Computed values

With ωB97X-D3(BJ), we obtain for the association complex formed by TiHI₃ and AlH₃ in the gas phase before they exchange ligands to yield TiH₂I₂ and AlH₂I (singlet state) a Mayer bond order for the additional inter-reactant H-Al bond of 0.57 and a Hirshfeld partial charge summed over the first reactant's atoms of -0.19 e.